First-principles data

- alpha-quartz SiO2 (P3221), B on Si's site next to interstitial Li, charge -1, spin 1/2, about C1 symmetry, nucleus: O with 2 Si at 1.59 to 1.66 Å, 1.66 Å from the atom with the most spin: r2SCAN on HSE06 geometries (remark: this charge is never the stable one) ¹⁷O C_Q -5.24 MHz, local spin population from Voronoi analysis 0.024 electrons